Computed values

Mg₆TiO₈ (#225) by LDA -> c44 126.0 GPa, Poisson's ratio νH in the Hill approximation 0.208, isotropic aggregate VP 9.009 km s⁻¹, polycrystalline shear wave velocity 5.467 km s⁻¹, Debye characteristic temperature from elastic data 845.2 K
ScTiRh (#189) by PET-OMAD-S (machine-learned potential) -> c44 38.30 GPa, Poisson's ratio νH in the Hill approximation 0.385, isotropic aggregate VP 5.054 km s⁻¹, polycrystalline shear wave velocity 2.182 km s⁻¹, Debye characteristic temperature from elastic data 282.8 K
Ba₂ZrS₂Te₂ (#139) by SevenNet-l3i5 (machine-learned potential) -> c44 8.79 GPa, Poisson's ratio νH in the Hill approximation 0.322, isotropic aggregate VP 3.559 km s⁻¹, polycrystalline shear wave velocity 1.823 km s⁻¹, Debye characteristic temperature from elastic data 191.8 K
YScCS (P-6m2) by HSE06 -> c44 80.32 GPa, Poisson's ratio νH in the Hill approximation 0.220, isotropic aggregate VP 7.375 km s⁻¹, polycrystalline shear wave velocity 4.419 km s⁻¹, Debye characteristic temperature from elastic data 564.6 K
ZrPt2S5Se (P3m1) by HSE06+D3(BJ) -> c44 29.74 GPa, Poisson's ratio νH in the Hill approximation 0.203
CsLiCdO₂ (#156) by MACE-MPA-0 (machine-learned potential) -> c44 23.19 GPa, Poisson's ratio νH in the Hill approximation 0.294, isotropic aggregate VP 3.974 km s⁻¹, polycrystalline shear wave velocity 2.147 km s⁻¹, Debye characteristic temperature from elastic data 274.8 K
Sc3Pd2Zn3Si (P-62m) by PET-OMAD-S (machine-learned potential) -> c44 58.05 GPa, Poisson's ratio νH in the Hill approximation 0.343, isotropic aggregate VP 4.822 km s⁻¹, polycrystalline shear wave velocity 2.356 km s⁻¹, Debye characteristic temperature from elastic data 308.9 K
potassium azide (KN₃) (#166) by PET-MAD-S 1.6 (machine-learned potential) -> c44 4.23 GPa, Poisson's ratio νH in the Hill approximation 0.341, isotropic aggregate VP 4.036 km s⁻¹, polycrystalline shear wave velocity 1.985 km s⁻¹, Debye characteristic temperature from elastic data 242.1 K
CoPdCu₂In (#156) by PBEsol (remark: not the ground state) -> c44 36.33 GPa, maximum local spin moment 1.476 μ_B
Rh2Ga2Sn (P-3m1) by PET-OMat-S (machine-learned potential) -> c44 12.77 GPa, Poisson's ratio νH in the Hill approximation 0.395, isotropic aggregate VP 4.202 km s⁻¹, polycrystalline shear wave velocity 1.753 km s⁻¹, Debye characteristic temperature from elastic data 227.0 K
CsKLiP (R3m) by PET-OMat-S (machine-learned potential) -> c44 3.15 GPa, Poisson's ratio νH in the Hill approximation 0.211
W₂SiP (#99) by PET-OMAD-S (machine-learned potential) -> c44 162.9 GPa, Poisson's ratio νH in the Hill approximation 0.234, isotropic aggregate VP 5.809 km s⁻¹, polycrystalline shear wave velocity 3.423 km s⁻¹, Debye characteristic temperature from elastic data 471.1 K